{"compound": "amorphous Al2O3 with 7.2 F atoms/nm²", "system": "surface Al atom (bonded to F and 3 O; 1.6 Å below the adsorbate-free surface's top heavy atom) beside intact adsorbed AlCl3, surface coverage 0.90 nm⁻²", "method": "PBEsol ΔSCF on r2SCAN+rVV10 geometries", "remark": "its lab check passed, but had no case like this; one small patch, and a learned potential made the glass; the surface is metastable, as it has a lower form; its calibration, in a metal, may not carry over; a bond of the surface opens", "core-level Al 2p3/2 binding energy (from the vacuum level of the adsorbate-free surface, calibrated to one measured line) [eV]": 80.75}